We ran PBEsol on wurtzite-type AlN with zinc substituted on 16.7% and titanium on 16.7% of the cation sites ((0001) film, in-plane biaxial strain +2%, a single quasi-random Al₃₂Zn₈Ti₈N₄₈ configuration) (remark: not checked against measurements) and found that its longitudinal sound speed along c at open circuit is 8.28 km/s.
We ran LDA on wz-GaN with a cation-site Yb concentration of 16.7% (0 GPa, Ga₄₀Yb₈N₄₈ quasirandom supercell, single configuration) (remark: not checked against measurements) and found that its longitudinal sound speed along c at open circuit is 6.61 km/s.
When wurtzite Al0.75Sc0.25N with Y on 8.33% of the cation sites ((0001) film at +1% biaxial strain, one quasi-random Al32Sc12Y4N48 cell) is calculated with r2SCAN (remark: not checked against measurements), the longitudinal sound speed along c at open circuit is 8.59 km/s.
When wz-AlN with a cation-site Lu concentration of 8.33% ((0001) film, in-plane biaxial strain +2%, a single quasi-random Al₄₄Lu₄N₄₈ configuration) is calculated with r2SCAN+rVV10 (remark: not checked against measurements), the longitudinal sound speed along c at open circuit is 9.09 km/s.